Calculated properties

We ran r2SCAN+rVV10 shifted to the HSE06 gap on Li<sub>2</sub>Pd(OH)<sub>6</sub>·2H<sub>2</sub>O (P2<sub>1</sub>/c) and found that its index of refraction for 589 nm light polarized perpendicular to the bc-plane is 1.79, its refractive index n in the crystallographic c direction at λ = 589 nm is 1.83 and its refractive index at 589 nm for light polarized along b is 1.86.
When RbP<sub>3</sub>O<sub>8</sub> (P-3) is calculated with r2SCAN shifted to the HSE06 gap, the ordinary refractive index at 589 nm is 1.59 and the refractive index n in the crystallographic c direction at λ = 589 nm is 1.61.
We ran r2SCAN shifted to the HSE06 gap+SOC on Cs<sub>4</sub>PbCl<sub>6</sub> (R-3c) and found that its ordinary refractive index at 589 nm is 1.76 and its refractive index n in the crystallographic c direction at λ = 589 nm is 1.77.
We ran r2SCAN shifted to the HSE06 gap on InHf2(PO4)3 (R-3c) and found that its ordinary refractive index at 589 nm is 1.77 and its refractive index n in the crystallographic c direction at λ = 589 nm is 1.80.
We ran r2SCAN shifted to the HSE06 gap on KAgGeF6 (P312) and found that its ordinary refractive index at 589 nm is 1.43 and its refractive index n in the crystallographic c direction at λ = 589 nm is 1.41.
We ran r2SCAN+rVV10 shifted to the HSE06 gap on KNpCl6 (P-31c) and found that its ordinary refractive index at 589 nm is 1.88 and its refractive index n in the crystallographic c direction at λ = 589 nm is 1.85.
We ran r2SCAN shifted to the HSE06 gap on Y<sub>2</sub>VO<sub>4</sub>(AsO<sub>4</sub>) (I-4m2) and found that its ordinary refractive index at 589 nm is 1.89 and its refractive index n in the crystallographic c direction at λ = 589 nm is 2.04.
When NH4HCO3 (Pccn) is measured, the refractive index is 1.536 (teschemacherite, single crystal, at 589 nm, single listed index). When NH<sub>4</sub>HCO<sub>3</sub> (Pccn) is calculated with r2SCAN+rVV10 shifted to the HSE06 gap, the index of refraction along a at a wavelength of 589 nm is 1.45, the refractive index at 589 nm for light polarized along b is 1.57 and the refractive index n in the crystallographic c direction at λ = 589 nm is 1.58.
When K<sub>2</sub>PtRh<sub>2</sub>O<sub>6</sub> (C2/m) is calculated with r2SCAN shifted to the HSE06 gap, the index of refraction at 589 nm for light polarized perpendicular to the ab-plane is 2.04, the refractive index at 589 nm for light polarized along b is 2.50 and the index of refraction along a at a wavelength of 589 nm is 2.50.
We ran r2SCAN+rVV10 shifted to the HSE06 gap on C<sub>12</sub>H<sub>16</sub>BrFN<sub>2</sub>Pd (P-1) and found that its refractive index at 589 nm for light polarized at 46° to a is 1.60, its principal refractive index at 589 nm (axis inclined 48° to c) is 1.88 and its index of refraction at 589 nm along a principal axis tilted 27° from b is 1.91.
When Ti<sub>2</sub>SnTaO<sub>8</sub> (Cmmm) is calculated with r2SCAN+U shifted to the HSE06 gap, the index of refraction along a at a wavelength of 589 nm is 1.82, the refractive index at 589 nm for light polarized along b is 2.24 and the refractive index n in the crystallographic c direction at λ = 589 nm is 1.48.
When PbZn<sub>2</sub>F<sub>6</sub> (P-31m) is calculated with r2SCAN shifted to the HSE06 gap+SOC, the ordinary refractive index at 589 nm is 1.65 and the refractive index n in the crystallographic c direction at λ = 589 nm is 1.66.
We ran r2SCAN shifted to the HSE06 gap on Ba2AuScO6 (R-3m) and found that its ordinary refractive index at 589 nm is 2.31 and its refractive index n in the crystallographic c direction at λ = 589 nm is 2.40.
Experimentally, PbZrO3 (Pbam) has a refractive index of 2.16 (at 589 nm, least principal value) and a refractive index of 2.2 (at 589 nm, greatest principal value). When PbZrO<sub>3</sub> (lead zirconium oxide) (R-3c) is calculated with r2SCAN shifted to the HSE06 gap, the ordinary refractive index at 589 nm is 2.48 and the refractive index n in the crystallographic c direction at λ = 589 nm is 2.45.
We ran r2SCAN+rVV10 shifted to the HSE06 gap on NaAgZrCl<sub>6</sub> (P-31c) and found that its ordinary refractive index at 589 nm is 1.91 and its refractive index n in the crystallographic c direction at λ = 589 nm is 1.87.
When Sr3MgPdO6 (R-3c) is calculated with r2SCAN shifted to the HSE06 gap, the ordinary refractive index at 589 nm is 2.11 and the refractive index n in the crystallographic c direction at λ = 589 nm is 2.21.
We ran r2SCAN+rVV10 shifted to the HSE06 gap on AgMg<sub>2</sub>InTe<sub>4</sub> (I-42m) and found that its ordinary refractive index at 589 nm is 3.02 and its refractive index n in the crystallographic c direction at λ = 589 nm is 2.95.
We ran r2SCAN+rVV10 shifted to the HSE06 gap on C<sub>5</sub>H<sub>13</sub>N<sub>3</sub>O<sub>3</sub> (P-1) and found that its principal refractive index at 589 nm (axis inclined 28° to c) is 1.47, its refractive index at 589 nm for light polarized at 40° to a is 1.62 and its index of refraction at 589 nm along a principal axis tilted 46° from b is 1.64.
We ran r2SCAN+rVV10 shifted to the HSE06 gap on NdH₂I (R3̄m) and found that its ordinary refractive index at 589 nm is 2.64 and its refractive index n in the crystallographic c direction at λ = 589 nm is 2.47.
When UHg₂Cs₂Cl₆ (C2/m) is calculated with r2SCAN+rVV10 shifted to the HSE06 gap, the principal refractive index at 589 nm (axis inclined 10° to c) is 1.81, the n(589 nm) nearly ⊥ bc is 1.84 and the refractive index at 589 nm for light polarized along b is 1.85.
When C<sub>10</sub>H<sub>26</sub>IKN<sub>2</sub>O<sub>6</sub> (P-1) is calculated with r2SCAN+rVV10 shifted to the HSE06 gap, the principal refractive index at 589 nm (axis inclined 44° to c) is 1.59, the principal refractive index at 589 nm (axis inclined 46° to c) is 1.64 and the refractive index at 589 nm for light polarized at 39° to a is 1.68.
When Sr4Ce3NpN8 (R-3m) is calculated with r2SCAN shifted to the HSE06 gap, the ordinary refractive index at 589 nm is 2.87 and the refractive index n in the crystallographic c direction at λ = 589 nm is 2.65.
When Sr<sub>2</sub>SiTe<sub>2</sub>Se<sub>2</sub> (P2<sub>1</sub>/m) is calculated with r2SCAN+rVV10 shifted to the HSE06 gap, the refractive index at 589 nm for light polarized along b is 2.63, the index of refraction for 589 nm light polarized perpendicular to the bc-plane is 2.68 and the refractive index n in the crystallographic c direction at λ = 589 nm is 2.88.
When Cs<sub>3</sub>OsF<sub>7</sub> (P4/mbm) is calculated with r2SCAN shifted to the HSE06 gap, the ordinary refractive index at 589 nm is 1.56 and the refractive index n in the crystallographic c direction at λ = 589 nm is 1.57.
When Cs2CdFe3F12 (C2/m) is calculated with r2SCAN+U shifted to the HSE06 gap, the n(589 nm) nearly ⊥ ab is 1.56, the index of refraction at 589 nm along a principal axis tilted 7° from b is 1.57 and the refractive index at 589 nm for light polarized at 6° to a is 1.62.
We ran r2SCAN shifted to the HSE06 gap on Ba<sub>3</sub>Hf<sub>2</sub>TiO<sub>9</sub> (P-3m1) and found that its ordinary refractive index at 589 nm is 2.15 and its refractive index n in the crystallographic c direction at λ = 589 nm is 2.14.
When Rb<sub>2</sub>Ni<sub>2</sub>PtSe<sub>4</sub> (Fmmm) is calculated with r2SCAN+rVV10 shifted to the HSE06 gap, the index of refraction along a at a wavelength of 589 nm is 3.04, the refractive index at 589 nm for light polarized along b is 3.11 and the refractive index n in the crystallographic c direction at λ = 589 nm is 3.63.
We ran r2SCAN+rVV10 shifted to the HSE06 gap on iridium triiodide (R3̄) and found that its ordinary refractive index at 589 nm is 3.12 and its refractive index n in the crystallographic c direction at λ = 589 nm is 2.87.
We ran r2SCAN shifted to the HSE06 gap on ZnMoO4·H2O (C2/c) and found that its refractive index n in the crystallographic c direction at λ = 589 nm is 1.87, its refractive index at 589 nm for light polarized along b is 1.88 and its index of refraction for 589 nm light polarized perpendicular to the bc-plane is 1.97.
When Li<sub>6</sub>NBr<sub>3</sub> (P2<sub>1</sub>/c) is calculated with r2SCAN shifted to the HSE06 gap, the refractive index at 589 nm for light polarized at 13° to a is 1.89, the refractive index at 589 nm for light polarized along b is 1.90 and the principal refractive index at 589 nm (axis inclined 48° to c) is 1.90.
When Cs<sub>2</sub>KAlSb<sub>2</sub> (Ibam) is calculated with r2SCAN+rVV10 shifted to the HSE06 gap, the index of refraction along a at a wavelength of 589 nm is 3.32, the refractive index at 589 nm for light polarized along b is 3.22 and the refractive index n in the crystallographic c direction at λ = 589 nm is 3.38.
When MgSb4Se7 (C2/m) is calculated with r2SCAN+rVV10 shifted to the HSE06 gap, the refractive index at 589 nm for light polarized along b is 4.30, the principal refractive index at 589 nm (axis inclined 14° to c) is 4.06 and the refractive index at 589 nm for light polarized at 29° to a is 4.81.